First-principles data

[optB88-vdW//r2SCAN+rVV10] amorphous SiO2 surface bearing 4.1 OH groups per nm², reaction [C4H9O3P]H* + HfCp(NMe2)3 → [C4H9O3P]Hf(C5H5)(NMe2)2* + HNMe2 (HfCp(NMe2)3 = (cyclopentadienyl)tris(dimethylamido)hafnium) at a full inhibitor layer of butylphosphonic acid (bound by BuPO3H2 + OH* → PC4H10O3* + H2O; 3.4 per nm²), 1.45 nm² cell (remark: not checked against measurements; one patch of a glass that a learned potential made; the slab has a lower form): final-state energy with products adsorbed, relative to reactants at infinite separation = -2.26 eV, reaction energy between isolated reactants and isolated products = -1.71 eV